Calculated properties

| compound | symmetry | system | functional | remark | mean outward shift of the defect site's first shell of neighbours [Å] | largest shift of a host atom [Å] |
|---|---|---|---|---|---|---|
| La2AgCu3As4 | P-4m2 | neutral La vacancy, 30-atom cell | r2SCAN | - | -0.058 | 0.323 |
| La3FeAl3Si2 | P31m | neutral Al vacancy, 27-atom cell | r2SCAN | - | 0.200 | 0.302 |
| Al3As5GaIn | Cm, no. 8 | neutral As vacancy (site 4 of 5), simulation box of 30 atoms | r2SCAN | - | -0.165 | 0.999 |
| La2PdZn | P2_1/m, no. 11 | neutral Pd vacancy, simulation box of 32 atoms | r2SCAN | - | 0.024 | 0.130 |
| Au9Mg2Zn | P4/mmm, no. 123 | neutral Mg vacancy, simulation box of 24 atoms | r2SCAN | - | -0.031 | 0.075 |
| BaNaO7ScSi2 | P2_1/m, no. 11 | neutral O vacancy (site 4 of 5), simulation box of 24 atoms | HSE06 | - | -0.137 | 0.397 |
| Al2Co8NbTi | P3m1, no. 156 | neutral Ti-on-Al antisite defect (next to 3 Al, 12 Co and 1 Ti), simulation box of 36 atoms | r2SCAN | doubtful | 0.011 | 0.084 |
| Na4NiO6Te | P-1, no. 2 | neutral Na vacancy (site 1 of 5), simulation box of 48 atoms | r2SCAN | - | 0.085 | 0.187 |
| HfFeCo4 | F-43m | neutral Fe-on-Hf antisite, 24-atom cell | r2SCAN | - | -0.061 | 0.127 |
| N2RaTh | P6_3/mmc, no. 194 | neutral N vacancy, simulation box of 32 atoms | r2SCAN | - | 0.089 | 0.092 |
| AlCuFeTi | F-43m, no. 216 | neutral Cu-on-Ti antisite defect, simulation box of 32 atoms | r2SCAN | - | -0.054 | 0.058 |
| C2CuSbSc4 | P-6m2, no. 187 | neutral C vacancy, simulation box of 32 atoms | r2SCAN | - | 0.091 | 0.429 |